DFT results

## Ta2Nb4CN2 (C2)
WC results
remark: doubtful: it includes the strain energy of another functional's geometry
formation energy: -0.91 eV/atom

## Hf1 S4 Sn1(110) (Imma, orthorhombic), film thickness 5.1 Å
DFT (PBEsol) results
electron affinity: 4.89 eV

## Co2 Si1 Sn1 V2 (P-4m2, tetragonal)
PET-OMat-S (machine-learned potential) results
energy of mixing from VCoSi and VCoSn in the F-43m structure: 43.04 meV/atom

## TiVO4 (Cmmm), (100) surface, 12.9 Å film
DFT (PBE) results
magnetic moment: 0.17 μB/atom

## Ba1 Pt5 (P6/mmm, hexagonal), zinc substituting for platinum (Zn_Pt) (6-fold site), 10% Zn doping
AM05 results
remark: doubtful: the average over energy may be far from the value at the Fermi level itself, and can even change the other way
density of states within about 0.4 eV of the Fermi level: 0.667 states/eV per atom

## Ge1 Ni1 Pd1 Si1(100) (Pmn21, orthorhombic), film thickness 5.2 Å
PW91 results
density of states within about 0.2 eV of the Fermi level: 0.422 states/eV per atom

## Mo1 N2 W1 (P3m1, trigonal)
DFT (LDA) results
remark: doubtful
mean Fermi velocity: 3.322 10⁵ m/s

## V2PAsS6 (Cm), sheet, 1 layer
PBE+D3(BJ) results
density of states within about 0.2 eV of the Fermi level: 0.523 states/eV per atom
spin polarisation near the Fermi level: 99.97 %
largest spin moment on one atom: 1.800 μB